Simulation summary

DFT (r2SCAN) gives Zn3SeS2 (Cc) a DOS effective mass md* of the conduction band of 0.17 m₀, an effective density of states in the conduction band at 300 K of 1.8e+18 cm^-3, an energy separation to the next conduction band of 1.05 eV, a hole effective mass of 0.76 m₀, a mdh* of 1.4 m₀ and a hole effective density of states (Nv) at 300 K of 4.2e+19 cm^-3.
r2SCAN+U gives CoCuBaF6 (C2) a DOS effective mass md* of the conduction band of 35 m₀, an effective density of states in the conduction band at 300 K of 5.3e+21 cm^-3, an energy separation to the next conduction band of the same spin of 2.30 eV, a mdh* of 34 m₀, a hole effective density of states (Nv) at 300 K of 5e+21 cm^-3 and an E(VB) − E(VB−1) in the spin channel of the valence-band maximum of 0.07 eV.
r2SCAN+U gives AlCoMg30O32 (P4/mmm) a DOS effective mass md* of the conduction band of 0.32 m₀, an effective density of states in the conduction band at 300 K of 4.6e+18 cm^-3, an energy separation to the next conduction band of the same spin of 2.30 eV, an exchange splitting between the conduction band minima of the two spin channels of 0.01 eV, a mdh* of 14 m₀ and a hole effective density of states (Nv) at 300 K of 1.3e+21 cm^-3.
DFT (r2SCAN) gives PdP3O9 (Cc) a DOS effective mass md* of the conduction band of 7.5 m₀, an effective density of states in the conduction band at 300 K of 5.1e+20 cm^-3, an energy separation to the next conduction band of the same spin of 0.00 eV, an exchange splitting between the conduction band minima of the two spin channels of 0.42 eV, a hole effective mass of 5.3 m₀ and a mdh* of 4.1 m₀.
r2SCAN+rVV10 gives C12H12N4O4Zn (P-1) a DOS effective mass md* of the conduction band of 4.4 m₀, an effective density of states in the conduction band at 300 K of 2.3e+20 cm^-3, an energy separation to the next conduction band of 0.00 eV, a hole effective mass of 20 m₀, a mdh* of 14 m₀ and a hole effective density of states (Nv) at 300 K of 1.3e+21 cm^-3.
DFT (r2SCAN) gives κ-Na2Si2O5 a DOS effective mass md* of the conduction band of 0.50 m₀, an effective density of states in the conduction band at 300 K of 8.8e+18 cm^-3, an energy separation to the next conduction band of 1.03 eV, a hole effective mass of 8.5 m₀, a mdh* of 17 m₀ and a hole effective density of states (Nv) at 300 K of 1.7e+21 cm^-3.
DFT (r2SCAN) gives ordered CuTe0.5Se0.5S (Cmc21) a DOS effective mass md* of the conduction band of 3.5 m₀, an effective density of states in the conduction band at 300 K of 1.6e+20 cm^-3, an energy separation to the next conduction band of 0.02 eV, a hole effective mass of 0.91 m₀, a mdh* of 1.0 m₀ and a hole effective density of states (Nv) at 300 K of 2.6e+19 cm^-3.
r2SCAN+rVV10 predicts that KIBr4 (I4/mcm) has a DOS effective mass md* of the conduction band of 1.8 m₀, an effective density of states in the conduction band at 300 K of 6.3e+19 cm^-3, an energy separation to the next conduction band of 0.00 eV, a hole effective mass of 8.5 m₀, a mdh* of 17 m₀ and a hole effective density of states (Nv) at 300 K of 1.8e+21 cm^-3.
DFT (r2SCAN) gives PtLa3K3O8 (R-3m) a DOS effective mass md* of the conduction band of 2.2 m₀, an effective density of states in the conduction band at 300 K of 8e+19 cm^-3, an energy separation to the next conduction band of 0.60 eV, a hole effective mass of 2.4 m₀, a mdh* of 8.6 m₀ and a hole effective density of states (Nv) at 300 K of 6.4e+20 cm^-3.
r2SCAN+rVV10 predicts that C6H10N2O2 (P-1) has a DOS effective mass md* of the conduction band of 6.7 m₀, an effective density of states in the conduction band at 300 K of 4.4e+20 cm^-3, an energy separation to the next conduction band of 0.12 eV, a hole effective mass of 3.2 m₀, a mdh* of 6.2 m₀ and a hole effective density of states (Nv) at 300 K of 3.9e+20 cm^-3.
r2SCAN+rVV10 predicts that C5H8Cl3MnNO (P21/c) has a DOS effective mass md* of the conduction band of 13 m₀, an effective density of states in the conduction band at 300 K of 1.2e+21 cm^-3, an energy separation to the next conduction band of the same spin of 0.00 eV, a hole effective mass of 6.1 m₀, a mdh* of 9.0 m₀ and a hole effective density of states (Nv) at 300 K of 6.8e+20 cm^-3.
r2SCAN+rVV10 predicts that C9H20N2O4 (P21) has a DOS effective mass md* of the conduction band of 4.1 m₀, an effective density of states in the conduction band at 300 K of 2.1e+20 cm^-3, an energy separation to the next conduction band of 0.04 eV, a hole effective mass of 11 m₀, a mdh* of 13 m₀ and a hole effective density of states (Nv) at 300 K of 1.1e+21 cm^-3.